First-principles data

r2SCAN gives Ge2 Ir1 Pr1 (0 0 1) in #71 an energy of carbon adsorption with the regularized-restored SCAN (r²SCAN) functional of 2.41 eV.

r2SCAN gives Co1 Ge1 Mg1 (0 0 1) in #129 an energy of carbon adsorption with the regularized-restored SCAN (r²SCAN) functional of 3.49 eV, a DFT-r2SCAN CH3 adsorption energy of 0.71 eV and a r2SCAN adsorption energy of C relative to that of CH3 of 2.78 eV.